Computed values

Q: What does SCAN give for Ba<sub>2</sub>O<sub>6</sub>TiZr [#225] (+0.5% biaxial strain in the (001) plane)?
A: The cell volume per atom is 13.8 A^3/atom.

Task: estimate the PBE result for S<sub>5</sub>Ta<sub>2</sub> [#65].
Answer: calculated density 5.008 g cm⁻³, mean nearest-neighbor separation 2.393 angstrom, lattice parameter a 4.908 angstrom, lattice parameter b 14.81 angstrom, lattice parameter c 4.763 angstrom and average distance from the S site to its first coordination shell 2.429 angstrom